First-principles data

With vdW-DF-cx, we obtain for AgCu5Sn2 (Amm2) (remark: doubtful: it includes the strain energy of another functional's geometry) a formation energy of 0.05 eV/atom. With DFT-LDA, we obtain for BaMn2SbAs (I4mm, No. 107) (remark: not the ground state; doubtful: it includes the strain energy of another functional's geometry) a formation energy of -0.37 eV/atom. With r²SCAN+rVV10, we obtain for Li2Cd2BrCl5 (P1) a formation energy of -1.65 eV/atom. Calculations on Cu2AlGaS4 (I-4, No. 82) with GGA-PBEsol yield a formation energy of -0.73 eV/atom. Calculations on In4BAs3Sb2 (R3m, No. 160) with WC (remark: doubtful: it includes the strain energy of another functional's geometry) yield a formation energy of 0.15 eV/atom. With mBEEF, we obtain for Ba2HgO2Br2 (C2/m, No. 12) a formation energy of -2.26 eV/atom. With DFT-LDA, we obtain for KMg4Sb3 (P4/mmm) a formation energy of -0.48 eV/atom. With rVV10, we obtain for Mo2STe3 (P-3m1) a formation energy of -0.32 eV/atom.